Computed values

Crystal & Symmetry & Method & Result \\
\hline
Na$_3$ScSi$_2$O$_7$ & Pnma, No. 62 & r2SCAN meta-GGA & mean Bader basin volume (Na) 8.9 Å³; mean Bader basin volume (Sc) 8.3 Å³; mean Bader basin volume (Si) 2.8 Å³; mean Bader basin volume (O) 17.0 Å³ \\
indium aluminum telluride (InAlTe$_3$) & Cc, No. 9 & r²SCAN+rVV10 & mean Bader basin volume (In) 24.4 Å³; mean Bader basin volume (Al) 8.7 Å³; mean Bader basin volume (Te) 45.6 Å³ \\
copper indium gallium selenide (Cu$_2$InGaSe$_4$) & I$\bar{4}$2m, No. 121 & r2SCAN meta-GGA & mean Bader basin volume (Cu) 15.4 Å³; mean Bader basin volume (In) 21.0 Å³; mean Bader basin volume (Ga) 15.1 Å³; mean Bader basin volume (Se) 29.5 Å³ \\
Y2Mn17C3 & R3 & r2SCAN meta-GGA & mean Bader basin volume (Y) 14.8 Å³; mean Bader basin volume (Mn) 14.0 Å³; mean Bader basin volume (C) 12.2 Å³ \\
BaNi$_3$(CO$_3$)$_4$ & R32, No. 155 & r²SCAN+U & mean Bader basin volume (Ba) 21.2 Å³; mean Bader basin volume (Ni) 9.2 Å³; mean Bader basin volume (C) 3.0 Å³; mean Bader basin volume (O) 12.8 Å³ \\
intermetallic Ca$_2$ZnGa$_3$ & Cm, No. 8 & r2SCAN meta-GGA & mean Bader basin volume (Ca) 14.4 Å³; mean Bader basin volume (Zn) 21.5 Å³; mean Bader basin volume (Ga) 24.8 Å³ \\
RbLu(SeO$_3$)$_2$ & P6$_3$mc, No. 186 & r2SCAN meta-GGA & mean Bader basin volume (Rb) 26.2 Å³; mean Bader basin volume (Lu) 11.8 Å³; mean Bader basin volume (Se) 16.3 Å³; mean Bader basin volume (O) 16.7 Å³ \\
intermetallic Co$_2$Rh$_4$Ir$_3$ & C2/m, No. 12 & r2SCAN meta-GGA & mean Bader basin volume (Co) 9.8 Å³; mean Bader basin volume (Rh) 13.6 Å³; mean Bader basin volume (Ir) 15.5 Å³ \\